Simulation summary

KRb3Tl4S4 (P3m1, trigonal) by DFT (r2SCAN) => ⟨ε$_{∞}$⟩ 5.069, directionally averaged long-wavelength refractive index 2.252
Sr$_{2}$ZrPdO$_{6}$ (Fm$\bar{3}$m) by DFT (r2SCAN) => ⟨ε$_{∞}$⟩ 5.793, directionally averaged long-wavelength refractive index 2.407, optical anisotropy Δn (n$_{e}$ − n$_{o}$) 0.000